Calculated properties

a mean-field microkinetic model on r2SCAN+rVV10//rev-vdW-DF2 (worse than guessing on published processes) run on thermal ALD of HfN on Hf/N-terminated HfN(100) from Hf(N(CH3)2)3Cp, then H2, then NH3, doses: 10 Pa for 2 s then 100 Pa for 10 s then 100 Pa for 10 s, with 5 s purges (remark: this model missed its lab check; the model lacks some of a nitride's states, so a lack of growth may be false; growth from the precursor alone may be false; the model has no sink for the precursor's carbon, so any that stays limits growth; saturation is unsure, as dense layers rebuild the surface; no growth of HfN, with solid C favoured; that may be false, as this functional puts deposition too far uphill) finished: net Hf deposition per ALD cycle at 300 °C = 0.11 atoms/nm², net N deposition per ALD cycle at 300 °C = 0.15 atoms/nm²
a mean-field microkinetic model on rev-vdW-DF2 (worse than guessing on published processes) run on Hf(N(CH3)2)4/Si3H8 thermal ALD of HfSi on the Si-terminated HfSi(210) surface (axes b < c < a), doses: 10 Pa for 2 s then 100 Pa for 10 s, with 5 s purges (remark: this model missed its lab check; growth from the precursor alone may be false; the model has no sink for the precursor's carbon, so any that stays limits growth; saturation is unsure, as dense layers rebuild the surface; no growth of HfSi, with solid C favoured; that may be false, as this functional puts deposition too far uphill) finished: net Hf deposition per ALD cycle at 100 °C = 0.00 atoms/nm², net Si deposition per ALD cycle at 100 °C = 0.00 atoms/nm², net Hf deposition per ALD cycle at 200 °C = 0.013 atoms/nm², net Si deposition per ALD cycle at 200 °C = 0.026 atoms/nm², net Hf deposition per ALD cycle at 400 °C = 0.00 atoms/nm², net Si deposition per ALD cycle at 400 °C = 0.00 atoms/nm²